DFT results

HSE06+D3(BJ)//r²SCAN+rVV10 gives a cluster of 4 Re atoms on a MoSe2 monolayer (before reaction with the surface) (remark: the same calculation in r2SCAN+rVV10 missed its lab check; rests on an intact structure that is metastable against reacting with the surface) a heaped or upright minus flat-lying energy difference of -0.41 eV.
DFT (PBEsol) gives Zn_2 supported on CH3-passivated Si(111), every top-layer Si atom capped by a single CH3 (before reaction with the surface) (remark: the same calculation in r2SCAN+rVV10 missed its lab check) a heaped or upright minus flat-lying energy difference of 0.04 eV.
DFT (PBEsol) predicts that a 3-atom Sn cluster on a free monolayer of MoS2, with one top S in 16 missing (unreacted with the surface) (remark: the same calculation in r2SCAN+rVV10 missed its lab check; the flat form isn't level) has a heaped or upright minus flat-lying energy difference of 0.42 eV.
r²SCAN+rVV10 gives Nb_5/Gr (before reaction with the surface) (remark: this method missed its lab check; the program warned about an electronic state) a heaped or upright minus flat-lying energy difference of -1.53 eV.
rev-vdW-DF2 gives a cluster of 5 Re atoms on a WS2 monolayer (before reaction with the surface) (remark: the same calculation in r2SCAN+rVV10 missed its lab check) a heaped or upright minus flat-lying energy difference of -2.08 eV.
r²SCAN+rVV10 gives the clean RuAl(110) surface with an adsorbed Nb_4 cluster (before reaction with the surface) (remark: this method missed its lab check; the slab's magnetism may be an artefact) a heaped or upright minus flat-lying energy difference of 2.17 eV.
DFT (PBEsol) predicts that a 2-atom Mo cluster on monolayer MoTe2 (unreacted with the surface) (remark: the same calculation in r2SCAN+rVV10 missed its lab check; the cluster lies on the sheet's other side; rests on an intact structure that is metastable against reacting with the surface) has a heaped or upright minus flat-lying energy difference of -0.06 eV.
rev-vdW-DF2 gives an adsorbed Bi5 cluster on the basal plane of monolayer 1T-PtSe2 (before reaction with the surface) (remark: the same calculation in r2SCAN+rVV10 missed its lab check) a heaped or upright minus flat-lying energy difference of -0.90 eV.
RPBE gives the clean NiAl(110) surface with an adsorbed Pd_4 cluster (before reaction with the surface) (remark: the same calculation in r2SCAN+rVV10 missed its lab check; a larger cell may hold a lower, longer shape) a heaped or upright minus flat-lying energy difference of 1.46 eV.
DFT (PBEsol) predicts that the clean TaC(100) surface with an adsorbed Nb_5 cluster (before reaction with the surface) (remark: the same calculation in r2SCAN+rVV10 missed its lab check) has a heaped or upright minus flat-lying energy difference of -0.03 eV.
r²SCAN+rVV10 gives the Co_2 cluster on α-cristobalite SiO2(101) (2.4 OSiMe3/nm², 2.4 OH/nm²) (before reaction with the surface) (remark: this method missed its lab check; an atom lies within the surface; may include a change of the surface itself; rests on an intact structure that is metastable against reacting with the surface) a heaped or upright minus flat-lying energy difference of 0.16 eV.
HSE06+D3(BJ)//r²SCAN+rVV10 predicts that a 4-atom Ni cluster on β-Si3N4(10-10) with 4.5 NH2 and 4.5 NH per nm² (before reaction with the surface) (remark: the same calculation in r2SCAN+rVV10 missed its lab check; an atom lies within the surface; a lower flat form between the capping groups may have been missed; the program warned about an electronic state) has a heaped or upright minus flat-lying energy difference of -0.40 eV.